DFT results

| compound | symmetry | functional | D(E) averaged from about 0.2 eV below to about 0.2 eV above EF [states/eV per atom] | isotropic shear modulus μ (Hill approximation) [GPa] | E_VRH [GPa] | elastic stiffness constant C11 [GPa] | elastic stiffness constant C12 [GPa] | elastic stiffness constant C13 [GPa] | measured |
|---|---|---|---|---|---|---|---|---|---|
| aluminum diboride | P6/mmm | LDA | 0.121 | 146.7 | 353.6 | 605.3 | 90.39 | 6.28 | Young's modulus 412 GPa |